Simulation summary

According to HSE06, the (100) surface of KAuTe2 in P4/mbm (16.1 Å film) has a mean distance to the closest neighbouring atom of 2.919 Å, a distance between the top and bottom atomic planes of the slab of 15.17 Å and a minimum interatomic distance of 2.656 Å. According to HSE06, the (010) surface plane of orthorhombic cesium rubidium thallium antimonide (CsRbTlSb) in Imm2 (9.3 Å thick) has a mean distance to the closest neighbouring atom of 3.363 Å, a distance between the top and bottom atomic planes of the slab of 7.988 Å and a minimum interatomic distance of 2.969 Å. At the r2SCAN level, the (100) surface plane of tetragonal titanium gallium nitride (Ti₃GaN) in P4/mbm (8.5 Å thick) shows a mean distance to the closest neighbouring atom of 2.131 Å, a distance between the top and bottom atomic planes of the slab of 7.638 Å and a minimum interatomic distance of 1.863 Å. According to r2SCAN, the (110) tetragonal Ti-Cu-Ga compound Ti₄CuGa₅ surface in P4/m (4.4 Å thick) has a mean distance to the closest neighbouring atom of 2.591 Å, a distance between the top and bottom atomic planes of the slab of 3.286 Å and a minimum interatomic distance of 2.512 Å. According to HSE06, the (110) triclinic RbCdGeAs₂ surface in P1̄ (12.5 Å thick) has a mean distance to the closest neighbouring atom of 2.697 Å, a distance between the top and bottom atomic planes of the slab of 10.83 Å and a minimum interatomic distance of 2.436 Å. At the rev-vdW-DF2 level, a sheet of 2H-VS2 in P63/mmc (4 layers) shows a mean distance to the closest neighbouring atom of 2.350 Å, a vertical distance between the top and bottom atoms of 20.86 Å and an average interlayer spacing of 5.958 Å. According to r2SCAN, the (001) surface plane of tetragonal lanthanum zinc oxide (La₄Zn₂O) in I4/mmm (7.3 Å thick) has a mean distance to the closest neighbouring atom of 2.671 Å, a distance between the top and bottom atomic planes of the slab of 4.811 Å and a minimum interatomic distance of 2.405 Å. According to r2SCAN, the (101) surface plane of tetragonal titanium zinc antimonide (Ti₅ZnSb₂) in I4/mcm (6.9 Å thick) has a mean distance to the closest neighbouring atom of 2.698 Å, a distance between the top and bottom atomic planes of the slab of 5.656 Å and a minimum interatomic distance of 2.535 Å. At the PBEsol level, the (001) surface plane of tetragonal hafnium cobalt nitride (Hf₂CoN₂) in I4/mmm (11.6 Å thick) shows a mean distance to the closest neighbouring atom of 2.049 Å, a distance between the top and bottom atomic planes of the slab of 9.730 Å and a minimum interatomic distance of 1.920 Å. At the r2SCAN level, the (100) surface plane of tetragonal calcium manganese ruthenium silicide (CaMnRuSi₂) in I4̄m2 (4.0 Å thick) shows a mean distance to the closest neighbouring atom of 2.515 Å, a distance between the top and bottom atomic planes of the slab of 3.276 Å and a minimum interatomic distance of 2.331 Å. At the r2SCAN level, the (110) orthorhombic Sr-Ca-Au-Al compound SrCaAuAl surface in Amm2 (7.8 Å thick) shows a mean distance to the closest neighbouring atom of 2.886 Å, a distance between the top and bottom atomic planes of the slab of 6.537 Å and a minimum interatomic distance of 2.521 Å. According to r2SCAN, the (110) surface of AgAuSn in F-43m (13.6 Å film) has a mean distance to the closest neighbouring atom of 2.750 Å, a distance between the top and bottom atomic planes of the slab of 11.81 Å and a minimum interatomic distance of 2.707 Å. At the r2SCAN level, the (100) surface plane of tetragonal lanthanum iridium rhodium arsenide (LaIrRhAs₂) in P4/nmm (4.3 Å thick) shows a mean distance to the closest neighbouring atom of 2.472 Å, a distance between the top and bottom atomic planes of the slab of 3.174 Å and a minimum interatomic distance of 2.401 Å. At the r2SCAN level, the (100) surface plane of orthorhombic tungsten boride (W₂B₃) in Imm2 (7.6 Å thick) shows a mean distance to the closest neighbouring atom of 1.929 Å, a distance between the top and bottom atomic planes of the slab of 6.144 Å and a minimum interatomic distance of 1.668 Å. According to r2SCAN, the (100) orthorhombic Ba-Co-Ga compound BaCo₂Ga₅ surface in Immm (4.0 Å thick) has a mean distance to the closest neighbouring atom of 2.444 Å, a distance between the top and bottom atomic planes of the slab of 3.308 Å and a minimum interatomic distance of 2.312 Å. At the r2SCAN level, the (100) surface of RhPd2Cu5 in I4/mmm (5.7 Å film) shows a mean distance to the closest neighbouring atom of 2.511 Å, a distance between the top and bottom atomic planes of the slab of 3.992 Å and a minimum interatomic distance of 2.471 Å.